Crystal; Symmetry; Case; Theory; Density of states within about 0.2 eV of the Fermi energy [states/eV per atom]; Fermi velocity averaged over the Fermi surface [10⁵ m/s]; Strain energy per atom [meV atom⁻¹]; σ_uniaxial (tensile > 0) [GPa]
YRu; Pm3̄m, cubic; -0.75% axial strain in the [111] direction; HSE06; 0.487; 9.115; 0.336; -0.703